{"formula": "diamond-cubic Ge", "case": "complex of substitutional Si and substitutional N, at the measured lattice, charge 0, spin 1/2, about Cs symmetry, nucleus: Ge with 4 Ge at 2.44 to 2.45 Å, 2.44 Å from the atom with the most spin", "xc": "PBEsol on HSE06 geometries", "net spin on the atom (in its Voronoi cell) [electrons]": 0.033}